Computed values

1. PdAuAgIn [Pmmm]: DFT (LDA) density of states within about 0.2 eV of the Fermi level 0.412 states/eV per atom, mean Fermi velocity 7.555 10⁵ m/s
2. CsPb2F5 [I4/mmm]: DFT (r2SCAN) volume 19.4 Å³ per atom
3. Li₂SnO₃ [C2/c]: DFT (PBEsol) volume 11.8 Å³ per atom
4. CuMn2InTe4 [I-42m]: hybrid DFT (HSE06) volume 31.5 Å³ per atom